Computed values

| Crystal | System | Functional | Remark | Result |
|---|---|---|---|---|
| one Ti atom on free-standing monolayer h-BN with a six-atom hole (one ring) | where it lands | r²SCAN+rVV10 | this method missed its lab check | out-of-plane distance from the centre plane of the sheet 0.00 angstrom |
| gas-phase dissociative ionization e⁻ + Ir(NMe2) → Ir⁺ + NMe2 + 2 e⁻ | - | PBE0-D3(BJ)//ωB97X-D3(BJ) | not checked against measurements; a ground state's spin is unsure | Eth (thermochemical, 0 K) 11.58 eV |